{"compound": "amorphous multicomponent oxide with In, Ga and Zn cations in a mole ratio of 2:1:3", "system": "O atom (neighbours Zn at 1.95 Å (which has 4 O), Zn at 1.99 Å (4 O), Zn at 2.05 Å (4 O), Ga at 2.14 Å (4 O); 2.55 Å from the defect) at an O vacancy holding one H (charge +1; as H on metal; the missing O was bonded to 2 In, 1 Ga and 1 Zn; nearest metals Ga at 1.7 Å, In at 2.2 Å, In at 2.5 Å, Zn at 2.5 Å and Ga at 3.2 Å)", "method": "r²SCAN", "remark": "such values missed their lab check; a learned potential made the glass; the sign means little, as η is near 1", "quadrupole coupling C_Q of ¹⁷O [MHz]": 1.42, "field-gradient asymmetry η": 0.93}
{"compound": "amorphous multicomponent oxide with In, Ga and Zn cations in a mole ratio of 4:1:1", "system": "O atom (bonded to 3 In and 1 Zn at 2.06 to 2.29 Å), defect-free, quenched sample 7", "method": "r²SCAN with semicore states", "remark": "such values missed their lab check; a learned potential made the glass; the sign means little, as η is near 1", "quadrupole coupling C_Q of ¹⁷O [MHz]": -2.57}
{"compound": "amorphous Ga2O3", "system": "O atom (bonded to 3 Ga; 3.34 Å from the defect) at interstitial H (charge -1; as a hydroxyl; nearest metals Ga at 2.4 Å, Ga at 2.6 Å, Ga at 2.6 Å, Ga at 2.7 Å and Ga at 2.8 Å)", "method": "LAK on r²SCAN geometries", "remark": "such values missed their lab check; a learned potential made the glass; metals trap two of the electrons; includes a lasting rearrangement of the glass", "quadrupole coupling C_Q of ¹⁷O [MHz]": 4.61}
{"compound": "amorphous multicomponent oxide with In, Ga and Zn cations in a mole ratio of 1:3:6", "system": "O atom (bonded to 2 Ga and 1 Zn; 3.71 Å from the defect) at interstitial H (charge +1; as a hydroxyl; nearest metals Zn at 2.3 Å, Zn at 2.4 Å, Zn at 2.8 Å, Zn at 2.9 Å and In at 2.9 Å)", "method": "HSE06 on r²SCAN geometries", "remark": "such values missed their lab check; a learned potential made the glass", "quadrupole coupling C_Q of ¹⁷O [MHz]": 6.05}